Computed values

SnMgSi2N4 (space group Cm, No. 8); HSE06@PBE; computed energy gap: 1.61 eV
ordered Sc0.5Ga0.5N (space group C2/m, No. 12); PBEsol; computed energy gap: 1.11 eV
ordered KBr0.5I0.5 (space group C2/m, No. 12); HSE06; computed energy gap: 5.19 eV
schiavinatoite (BNbO4); PBE0@PBE; computed energy gap: 5.54 eV